PET-OMAD-S (machine-learned potential) predicts that Se substituting for As in AlB3P3As (space group Pm) (1 in 8) has a ΔE_sub of 0.16 eV.
AM05 gives the (101̄0) surface of SrBa₂S₃ (space group P3̄m1, no. 164) (film 7.6 angstroms in thickness) a VBM depth below vacuum of 4.29 eV.
PET-OMAD-S (machine-learned potential) predicts that Ga₄Ag₃CuPt₈ (space group Immm, no. 71) has a bulk modulus of 190 GPa.
r2SCAN meta-GGA gives TaH2 (space group Fm-3m) a mean density of states in a window of roughly ±0.2 eV centred on EF of 0.348 states/eV per atom and an average electron speed at the Fermi level of 5.621 10⁵ m/s.
HSE06 hybrid DFT gives SnGe₃S₂TeSe (space group Cm, no. 8) a theoretical energy gap of 0.31 eV.
MACE-MPA-0 (machine-learned potential) predicts that AlGa₂Ca₄ (space group R3̄m, no. 166) has a formation energy per atom of -0.30 eV/atom.
MACE-MPA-0 (machine-learned potential) predicts that the (1 1 0) surface of ZnIrCrTi (space group F4̄3m, no. 216) (film 6.4 angstroms in thickness) has a γ_surf of 1.90 J m⁻².
r2SCAN+rVV10 gives a substitutional antimony atom (Sb_{Nb}) in bcc Nb (1 in every 54 substituted) a mean density of states in a window of roughly ±0.4 eV centred on EF of 1.257 states/eV per atom.
DFT (PBEsol) predicts that the (100) surface of ZrHgS2 (space group C2/c) (15.5 Å film) has a work function Φ of 5.16 eV.
PET-OMAD-S (machine-learned potential) predicts that InGaAl2N3P (space group Cm) has a cell volume per atom of 13.9 Å³ per atom.
SCAN+rVV10 predicts that the (1 0 0) surface of CsCNSe (space group Pnma, no. 62) (film 4.0 angstroms in thickness) has an electron affinity (EA) of 1.33 eV.
DFT (PBEsol) predicts that a neutral missing phosphorus atom (v_{P}) (4-fold site) in Pt₂Ir₂La₂P₃ (space group I4̄m2, no. 119) (36-atom supercell) (remark: doubtful: it relaxed to a cell whose proportions differ from the given one's by over 8%) has a mean density of states in a window of roughly ±0.4 eV centred on EF of 0.384 states/eV per atom.
r2SCAN+D3(BJ) gives LuYb₃O₄Cl₄ (space group Pm, no. 6) a me* of 1.28 m0.
r2SCAN meta-GGA gives Al₂Ga₂PSb₂As (space group Pmm2, no. 25) a cell volume per atom of 25.2 Å³ per atom.
r2SCAN meta-GGA predicts that a lead dopant on an indium site (Pb_{In}) (site 1 of 2) in AlIn₃As₄ (space group Amm2, no. 38) (1 in every 12 substituted) has a unit-cell parameter a of 4.261 angstrom, a b-axis length of 8.510 angstrom, a c-axis length of 12.07 angstrom, a ⟨dNN⟩ (dopant site, 4-fold coordination) of 2.784 angstrom and an atomic volume change ΔΩ/Ω0 of 1.470 %.
HISS predicts that an yttrium dopant on a strontium site (Y_{Sr}) in Al₉CaSr₂ (space group R3̄m, no. 166) (1 in every 8 substituted) has a mean density of states in a window of roughly ±0.4 eV centred on EF of 0.334 states/eV per atom.